First-principles data

Y6Mg2N (Fm-3m) by PET-MAD-S 1.6 (machine-learned potential) (remark: without LO-TO splitting) → highest zone-center phonon 392 cm⁻¹
GaCs2H4F (P4/mmm) by SevenNet-0 (machine-learned potential) (remark: without LO-TO splitting) → highest zone-center phonon 1536 cm⁻¹
GaSn4S8 (F-43m) by PBEsol (remark: without LO-TO splitting) → highest zone-center phonon 310 cm⁻¹
PbCa2SrTe4 (P2/m) by r2SCAN (remark: without LO-TO splitting) → highest zone-center phonon 189 cm⁻¹
LiLa2CuO2S2 (P-4m2) by SevenNet-l3i5 (machine-learned potential) (remark: without LO-TO splitting) → highest zone-center phonon 471 cm⁻¹
C7H7Cl2CuN7 (P-1), at 3 GPa by rVV10 (remark: without LO-TO splitting) → highest zone-center phonon 3140 cm⁻¹
Ti7Ga2O6 (C2/m) by PET-OMat-S (machine-learned potential) (remark: without LO-TO splitting) → highest zone-center phonon 621 cm⁻¹
AlSn2TaO6 (Fm-3m) by PBEsol (remark: without LO-TO splitting) → highest zone-center phonon 844 cm⁻¹
Al3Ga5NSb7 (Pmm2) by PET-OMAD-S (machine-learned potential) (remark: without LO-TO splitting) → highest zone-center phonon 484 cm⁻¹
In3Ag4MgCa2 (P-4m2) by HSE06 (remark: without LO-TO splitting) → highest zone-center phonon 217 cm⁻¹
CaYAg2Sn2 (P-3m1) by PBEsol (remark: without LO-TO splitting) → highest zone-center phonon 197 cm⁻¹
InRh2Mn (P4/mmm), +1% biaxial strain in the (001) plane by PBEsol (remark: without LO-TO splitting) → highest zone-center phonon 244 cm⁻¹